Compound; Space group; Functional; Atomic volume [Å3/atom]
Ag3InAl2Se6; I212121; HSE06; 25.9